r2SCAN + SOC predicts that conduction electrons in NbO2 (space group P2_1/c) (remark: The undoped crystal's own electrons and holes change the coefficient by 10 μV/K or more up to 10¹⁹ per cm³ at 600 K and up to 10²⁰ at 900 K, and the second set's often at heavier doping and lower temperature too. Those values hang on the gap, and on giving electrons and holes the same relaxation time. r2SCAN usually makes a gap too narrow. HSE06 gives these bands a gap of 1.16 eV) has a S (600 K, doping 1e+18 cm⁻³) of -317 uV/K, a S (600 K, doping 1e+19 cm⁻³) of -393 uV/K, a S (600 K, doping 1e+20 cm⁻³) of -255 uV/K and a S (600 K, doping 1e+21 cm⁻³) of -106 uV/K. r2SCAN + SOC gives holes in AgHg2BSe4 (space group I-4) (remark: The undoped crystal's own electrons and holes change the coefficient by 10 μV/K or more up to 10¹⁸ per cm³ at 300 K, up to 10¹⁹ at 600 K and up to 10²⁰ at 900 K, and the second set's often at heavier doping and lower temperature too. Those values, of which some even have their sign reversed, hang on the gap, and on giving electrons and holes the same relaxation time. r2SCAN usually makes a gap too narrow. HSE06 gives these bands a gap of 0.59 eV) a S (600 K, doping 1e+18 cm⁻³) of -82 uV/K, a S (600 K, doping 1e+19 cm⁻³) of 145 uV/K, a S (600 K, doping 1e+20 cm⁻³) of 268 uV/K and a S (600 K, doping 1e+21 cm⁻³) of 136 uV/K. r2SCAN + SOC gives electrons in CsBrO3 (space group R3m) a S (600 K, doping 1e+18 cm⁻³) of -614 uV/K, a S (600 K, doping 1e+19 cm⁻³) of -417 uV/K, a S (600 K, doping 1e+20 cm⁻³) of -233 uV/K and a S (600 K, doping 1e+21 cm⁻³) of -107 uV/K. r2SCAN + SOC predicts that p-type carriers in Ca2As (space group I4/mmm) (remark: The undoped crystal's own electrons and holes change the coefficient by 10 μV/K or more up to 10²¹ per cm³ at 300 K, up to 10²¹ at 600 K and up to 10²¹ at 900 K, and the second set's often at heavier doping and lower temperature too. Those values, of which some even have their sign reversed, hang on the overlap, and on giving electrons and holes the same relaxation time. r2SCAN can close a real gap. HSE06 gives these bands a gap of 0.39 eV) has a S (600 K, doping 1e+18 cm⁻³) of -25 uV/K, a S (600 K, doping 1e+19 cm⁻³) of -24 uV/K, a S (600 K, doping 1e+20 cm⁻³) of -11 uV/K and a S (600 K, doping 1e+21 cm⁻³) of 62 uV/K.